compound, space group, case, method, remark, result
indium aluminum arsenide InAl₅As₆, C222, -, LDA, -, volume 23.2 Å³/atom
FePdOTe, P4/nmm, under 1.5 GPa pressure, PBEsol+DMFT, -, largest lasting magnetic moment of any d shell in the paramagnetic regime 3.051 Bohr magnetons; largest instantaneous d-shell magnetic moment 3.204 Bohr magnetons
Sc₂IrGa intermetallic, Fm-3m, -, PBEsol, -, DOS within ~0.2 eV of EF 0.459 states/eV per atom; mean Fermi speed 4.932 10⁵ m/s; G_VRH 50.75 GPa; Hill-averaged Young's modulus 134.8 GPa; C11 176.7 GPa; C12 107.8 GPa
Rb3SbSe4, I-43m, -, HSE06, -, theoretical Eg 2.67 eV
FeCoSn2Si2, C2, -, PET-OMat-S (machine-learned potential), -, Debye temperature ΘD from the average sound velocity 395.7 K
cesium silver aluminum chloride Cs₂AgAlCl₆, Fm-3m, -, PBEsol, -, volume 25.7 Å³/atom
Cd4SnS4Te, R3m, -, r2SCAN, -, lowest optical phonon frequency at Γ (imaginary shown as negative) 41.71 cm-1
KCsH₂S₂, Pm, ε_biax = +1% in the (100) plane, G0W0+BSE, -, Eb^exc of the direct-exciton ground state 0.795 eV; energy of the lowest optically active exciton 4.943 eV; refractive index at 589 nm including excitonic effects 1.740
CoAuBi₃ intermetallic, P2₁/m, -, r2SCAN, -, lowest optical phonon frequency at Γ (imaginary shown as negative) 28.32 cm-1
AlSc₃Ru₂ intermetallic, P4/mmm, -, vdW-DF2, without LO-TO splitting, ω_max(Γ) 295 cm-1
aluminum niobium oxide AlNbO₄, Pnc2, +1.6% strain applied along the [100] axis, HSE06, -, d_max from Al to its first coordination shell 1.991 Å; strain averaged over the two transverse directions -0.391 %
MoIr intermetallic, P-6m2, -, r2SCAN+SOC, -, DOS within ~0.2 eV of EF 0.741 states/eV per atom; mean Fermi speed 5.893 10⁵ m/s